crystal & case & functional & remark & Zn 2p3/2 BE shift from the substrate signal [eV] \\
\hline
bare amorphous InGaZnO4 & surface Zn atom (bonded to 3 O, and to Cl of the adsorbate; 1.5 Å below the adsorbate-free surface's top heavy atom) beside reacted Cl2 (split into Cl (on Zn) and Cl (on O and Zn)), coverage 0.86 per nm² & PBEsol ΔSCF on r²SCAN+rVV10 geometries & its lab check passed, but had no case like this; one small patch, and a learned potential made the glass; other products may be lower & 0.36 \\
fluorinated wurtzite ZnO(10-10), with 11.9 F per nm² & surface Zn atom (bonded to 2 F and O, and to Cl of the adsorbate; 1.4 Å below the adsorbate-free surface's top heavy atom) beside reacted HfCl4 (split into Cl3Hf (on F, O and Zn) and Cl (on Zn)), surface coverage 0.75 nm⁻² & PBEsol ΔSCF on r²SCAN+rVV10 geometries & its lab check passed, but had no case like this; the surface is metastable, as it has a lower form; other products may be lower & 1.11 \\